Computed values

compound, space group, case, theory, result
GaAl7N8, Cm, "Bi on Al's site, an ordered alloy, on the 4b site with 4 N neighbours at a mean 1.89 Å", r2SCAN meta-GGA, "net atomic charge of Bi from Bader analysis, defect charge state +2 1.96 e; net atomic charge of Bi from Bader analysis, defect charge state +1 1.66 e; net atomic charge of Bi from Bader analysis, defect charge state 0 1.46 e; net atomic charge of Bi from Bader analysis, defect charge state -1 0.92 e; net atomic charge of Bi from Bader analysis, defect charge state -2 0.36 e"
zinc-blende ZnSe, F-43m, Bi on Se's site, r2SCAN meta-GGA, "net atomic charge of Bi from Bader analysis, defect charge state +1 -0.10 e; net atomic charge of Bi from Bader analysis, defect charge state 0 -0.33 e; net atomic charge of Bi from Bader analysis, defect charge state -1 -0.54 e"